Ca2YW2O12As (space group I4_1/a) (temp. 600 K) was studied in DFT (r2SCAN), where its ω at 50% κ_ph accumulation (100 nm grains) equals 66 1/cm and its ω at 90% κ_ph accumulation (100 nm grains) equals 384 1/cm.